HfGeSi₂O₈ [P2₁]
functional: GGA-PBEsol
mean Hf–neighbor distance (4 nearest neighbors): 1.935 Å
mean Ge–neighbor distance (4 nearest neighbors): 1.746 Å

Ge₃Hf₃N₈ [C2]
functional: LDA
mean Hf–neighbor distance (4 nearest neighbors): 2.080 Å

ordered Hf₀.₇₅Zr₀.₂₅SiC₂ [Cm]
functional: GGA-PBEsol
mean Hf–neighbor distance (4 nearest neighbors): 2.156 Å
mean Zr–neighbor distance (4 nearest neighbors): 2.213 Å

HfPbSi4N8 [P1]
functional: GGA-PBE
mean Hf–neighbor distance (4 nearest neighbors): 2.071 Å